DFT results

Crystal; Space group; System; Method; Remark; Result
gas-phase dissociative ionization e⁻ + Pt(vtms)(CO)2 → Pt(CO)2 + SiMe3(vinyl)⁺ + 2 e⁻; -; vtms: vinyltrimethylsilane; B2GP-PLYP-D3(BJ)//ωB97X-D3(BJ); not checked against measurements; thermodynamic threshold (T = 0 K) 10.55 eV
AlMo3; Pm-3n; P in an interstitial position, under 1 bar each of PH3 and H2, if no compound forms; RPBE on rescaled r²SCAN geometries; not checked against measurements; "log₁₀ ceq (dissolved P atoms per host atom, T = 100 °C) -54.6; log₁₀ ceq (dissolved P atoms per host atom, T = 400 °C) -29.8; log₁₀ ceq (dissolved P atoms per host atom, T = 800 °C) -18.2"
monoclinic Ga2O3; -; complex of Li in an interstitial position and N incorporated on the O sublattice, charge +1, spin 1/2, on the O site with 3 Ga at a mean 1.87 Å, about C1 symmetry, nucleus: O with 3 Ga at 1.84 to 1.96 Å, 2.69 Å from the atom with the most spin; HSE06; -; "¹⁷O Fermi contact term -19.7 MHz; axial component of the ¹⁷O hyperfine tensor, (A∥ − A_iso)/2 -8.82 MHz; ¹⁷O NQCC 5.69 MHz; EFG asymmetry parameter η 0.05; N↑ − N↓ in the atom's Voronoi cell 0.050 electrons; s-projected spin magnetization within the atom's PAW sphere 0.003 electrons"
InF3(01-12); -; ligand transfer F* + AlCl3 → Cl* + AlFCl2, which hands Cl to a top In atom (originally bonded to 6 F), 1.17 nm² cell; r²SCAN+rVV10; -; length of the newly formed Cl-In bond in the product 2.56 angstrom
low-density non-crystalline InGaZnO4 (mass density 4.75 g/cm³); -; "O atom (neighbours Zn at 1.91 Å (which has 4 O), Ga at 1.92 Å (4 O), In at 2.11 Å (3 O); 2.08 Å from the defect) at an O vacancy with one H 4.1 Å away (charge 0; as H on metal; the missing O was bonded to 1 In and 2 Ga; the metals nearest to the vacant site are In at 1.7 Å, Ga at 2.3 Å, Zn at 2.3 Å, Zn at 3.8 Å and Ga at 3.8 Å)"; HSE06 on r²SCAN geometries; "a learned potential made the glass; this form is never the stable one in HSE06"; "s-projected atomic spin population (PAW sphere) 0.010 electrons; p-electron spin moment of the atom within its PAW sphere 0.070 electrons"
the aqueous cleavage of the Ga-N bond of GaF2(H2O)-NHGa(OH)2(H2O) (a cluster model of GaN) by water; -; 3 further explicit waters, in pure water, hydrolysis; r²SCAN-D4/SMD//B3LYP-D4; "this method missed its lab check; includes the metal's uptake of water; the metal may hold too few waters; forms with a further bridge, which can be much lower, were left out"; "Gibbs free energy of the reactant complex relative to the separated reactants at 25 °C -21.0 kJ/mol; activation free energy ΔG‡ for breaking the Ga-N bond at 25 °C (referenced to infinitely separated reactants) 37.9 kJ/mol; G(product complex) − G(separated reactants) at 25 °C -32.6 kJ/mol"
the aqueous equilibrium [Pt(SO4)(H2O)3] + SO4²⁻ ⇌ [Pt(SO4)2(H2O)2]²⁻ + H2O; -; ligand, in any protonation state: sulfate; LC-ωPBE-D3(BJ)/SMD//B3LYP-D4 with no outer waters; "the same calculation in ωB97M-V/SMD missed its lab check; the method's mean absolute error on like measurements is 10.4 log units"; log10 of the stability constant at 25 °C 10.5
amorphous oxide with a metal composition of In:Ga:Zn = 2:1:3; -; Zn atom (bonded to 4 O at 1.94 to 2.05 Å), defect-free, quenched sample 6; HSE06 on r²SCAN geometries; "such values missed their lab check; a learned potential made the glass"; ⁶⁷Zn NMR quadrupolar coupling parameter C_Q 23.8 MHz
near-interface V_Al in a pseudomorphic Al0.5Ga0.5N/GaN(0001) heterostructure; -; 4.1 Å into the Al0.5Ga0.5N from interface 1, the Ga face, (0001), of GaN against Al0.5Ga0.5N, at a site bonded to 4 N; HSE06; "one site in one model; this method missed its lab check"; isotropic N-14 hyperfine coupling constant of the atom with the largest spin density, charge state 0 11.4 MHz
oxidation of the Si–H bond in the silicon cluster model Si(SiH3)(OH)2–H by ClO⁻ in aqueous solution; -; 3 further explicit waters, etchant at 1 mol/L, multistep oxidation; PBE0-D3(BJ)/SMD//B3LYP-D4; this method missed its lab check; "Gibbs free energy of the reactant complex relative to the separated reactants at 25 °C 4.5 kJ/mol; Gibbs free energy of the first transition state (Si-O bond formation) relative to the separated reactants at 25 °C 34.2 kJ/mol; ΔG(separated reactants → intermediate adduct) at 25 °C 29.4 kJ/mol; free energy of the second transition state with respect to the isolated reactants, H–O bond making, Si–H bond breaking and O–Cl bond breaking, 25 °C 53.7 kJ/mol; G(product complex) − G(separated reactants) at 25 °C -420.8 kJ/mol"
amorphous oxide with a metal composition of In:Ga:Zn = 3:1:2; -; O atom (of those within 4 Å) whose 1s level changes most at an O vacancy (charge 0); r²SCAN with half a core hole; "such values missed their lab check; a learned potential made the glass; some sites may ionize in a larger cell; some sites include a lasting rearrangement of the glass"; "shift of the intensity-weighted mean energy of the oxygen K-edge absorption from the same atom's defect-free value, averaged across 24 sites -0.14 eV; O K-edge absorption centroid shift relative to the same atom without the defect, minimum over 24 sites -0.55 eV; change in centroid energy of an atom's O K-edge absorption on introducing the defect, highest of 24 sites 0.25 eV; 1σ scatter of the O K-edge XAS center-of-gravity shift over 24 sites 0.22 eV; average shift in the center of gravity of the O K-edge absorption relative to the same atom without the defect (5 sites with 3 In and 1 Zn nearest neighbors) -0.06 eV; per-atom defect-induced shift of the O K-edge centroid, averaged over the 5 O sites coordinated by 1 In, 1 Ga and 2 Zn -0.16 eV"
otherwise unpassivated GaSb(110) surface; -; reaction CH3* + H* → CH4(g) (recombinative desorption) at two top atoms that face each other across a trough (Ga-CH3 and Sb-H), 1.58 nm² cell; transition-state theory on rev-vdW-DF2//r²SCAN+rVV10; r2SCAN+rVV10 missed its lab check on barriers; "base-10 logarithm of the barrier-crossing rate constant in s⁻¹ at 400 °C 5.2; base-10 logarithm of the barrier-crossing rate constant in s⁻¹ at 550 °C 6.5; base-10 logarithm of the barrier-crossing rate constant in s⁻¹ at 700 °C 7.4"